Calculated properties

compound, symmetry, system, functional, remark, result
scandium iridium boride ScIr₃B₄, "P6₃/m, No. 176", cell and coordinates from the r²SCAN meta-GGA, r²SCAN+SOC + Boltzmann transport with a constant mean free path, the same calculation in r2SCAN missed its lab check, Hall carrier density at 295 K from the absolute value of the average Hall coefficient 0.226 ×10²² cm⁻³; Hall mobility μH at 295 K per nanometer of mean free path 4.03 cm2/V·s
gas-phase reaction ZnF2 → ZnF + F, -, -, a collision-limit estimate on ωB97M(2)//PBE0-D3(BJ), not checked against measurements, "log10(k∞,max/s⁻¹) at 200 °C -37.6; log10(k∞,max/s⁻¹) at 300 °C -28.1; log10(k∞,max/s⁻¹) at 400 °C -21.4"
amorphous In-Ga-Zn oxide (In:Ga:Zn = 3:1:2), -, "O atom (neighbours Ga at 1.85 Å (which has 4 O), Zn at 2.06 Å (4 O), In at 2.08 Å (5 O)), defect-free, quenched sample 6", r2SCAN meta-GGA, not checked against measurements; a learned potential made the glass, initial-state chemical shift of the O 1s binding energy from its mean in the defect-free film 0.21 eV
diamond cubic Si, Fd-3m, "As on Si's site, in its lowest form at each charge", r2SCAN meta-GGA, -, isotropic elastic dipole in charge state +1 with the Fermi level at the VBM (positive for lattice expansion) 1.5 eV